First-principles data

We ran r2SCAN on NaLuF4 (P4/nbm) and found that its net magnetic moment is 0.00 μB per atom. When ZnCN$_2$ (#119) is calculated with B3LYP, the formation energy is -0.11 eV per atom. When Lu$_3$O$_4$F (#12) is calculated with r2SCAN, the shear modulus is 66 GPa and the Young's modulus is 173 GPa. We ran r2SCAN+U on CuSiF$_6$ (#2) and found that its bulk modulus is 43 GPa. When the (201) surface of BiScS3 (Pnma) is calculated with r2SCAN, the surface energy is 0.55 J/m². When CsNaPdP$_2$ (#63) is calculated with r2SCAN+rVV10, the shear modulus is 19 GPa and the Young's modulus is 48 GPa. We ran r2SCAN on LiBaN$_2$ (#38) and found that its volume is 16.1 Å³ per atom. We ran Boltzmann equation in PET-OMat, on a structure that the potential relaxed and DFT didn't on Ni$_3$B$_2$O$_6$ (#58) (temperature: 300, grain: 20) and found that its share of the lattice thermal conductivity that is tunnelling between modes at 300 K by the Boltzmann equation in a learned potential is 3.81 %, its share of the heat-carrying phonons' scattering that is by four-phonon collisions at 300 K by the Boltzmann equation in a learned potential is 4.0 %, its free path beyond which half of the heat is carried at 300 K by the Boltzmann equation in a learned potential is 40.1 nm, its lattice thermal conductivity along a at 300 K by the Boltzmann equation in a learned potential is 10.08 W/(m K), its lattice thermal conductivity along b at 300 K by the Boltzmann equation in a learned potential is 9.09 W/(m K) and its lattice thermal conductivity along c at 300 K by the Boltzmann equation in a learned potential is 9.01 W/(m K). When the (103) facet of CoZn$_2$Al$_6$ (#139) (spin polarization neglected) is calculated with r2SCAN, the surface energy is 1.26 J/m². We ran r2SCAN on the (010) facet of KCaCdAlS$_4$ (#7) and found that its surface energy is 0.44 J/m². We ran r2SCAN on SrSn$_2$Bi (#123) and found that its bulk modulus is 44 GPa. When HgNbHS$_2$ (#187) is calculated with r2SCAN+rVV10, the shear modulus is 24 GPa and the Young's modulus is 61 GPa. When K$_3$AgBa$_4$Zr$_4$Nb$_4$O$_{24}$ (#215) (temperature: 300) is calculated with Boltzmann equation in PET-MAD, on a structure that the potential relaxed and DFT didn't, the mean lattice thermal conductivity at 300 K by the Boltzmann equation in a learned potential is 3.65 W/(m K), the lattice thermal conductivity in its best direction at 300 K by the Boltzmann equation in a learned potential is 3.65 W/(m K), the lattice thermal conductivity in its worst direction at 300 K by the Boltzmann equation in a learned potential is 3.65 W/(m K), the ratio of the best direction's lattice thermal conductivity to the worst's at 300 K by the Boltzmann equation in a learned potential is 1.00, the mean lattice thermal conductivity with one isotope of each element at 300 K by the Boltzmann equation in a learned potential is 3.66 W/(m K) and the mean width of the phonons, as a share of their frequency, at 300 K by the Boltzmann equation in a learned potential is 3.96 %. When ordered InSe$_{0.5}$S$_{0.5}$ (#160) is calculated with r2SCAN+rVV10, the volume is 27.9 Å³ per atom. We ran r2SCAN on the (203) facet of BaRu$_3$O$_6$ (#63) (remark: may be polar) and found that its surface energy is 1.17 J/m². We ran r2SCAN on the (11-20) facet of CoNi$_2$Be$_3$ (#164) (spin polarization neglected) and found that its work function is 5.03 eV. When Ba$_6$IrAu (#5) is calculated with anisotropic Eliashberg theory in r2SCAN, the superconducting temperature by anisotropic Eliashberg theory in r2SCAN is 0.0 K. We ran evGW0 on AlSiCN (#156) and found that its computed band gap is 5.04 eV. We ran r2SCAN on CaRh2O4 (Fd-3m) and found that its bulk modulus is 175 GPa. We ran r2SCAN on TiVRe$_2$ (#225) and found that its volume is 14.3 Å³ per atom. When MgGa$_2$Te$_4$ (#82) is calculated with HSE06, the computed band gap is 2.18 eV. We ran r2SCAN on TiGe$_2$O$_6$ (#15) and found that its lattice thermal conductivity in its best direction at 300 K by the Boltzmann equation in r2SCAN is 4.86 W/(m K). We ran the Boltzmann equation for a metal (r2SCAN, scaled by Ziman's formula, with PBEsol's spin-orbit correction) on Pt$_6$SbAsTe$_2$ (#160) (spin-orbit: if heavy) and found that its phonon-limited resistivity at 77 K by Ziman's formula in r2SCAN, with any correction for spin-orbit coupling is 4.88 μΩ cm. When CsCl-type LuCu (wavelength: 555, thickness: 10) is calculated with PBEsol, the yellowness b* is 5, the chroma C* is 12, the share of sunlight that a flat surface absorbs is 36 %, the transmittance of daylight through a film 10 nm thick is 48 %, the width of the hyperbolic range of photon energy is 0.00 eV and the contrast of the reflectance between polarisations at 555 nm is 0 points.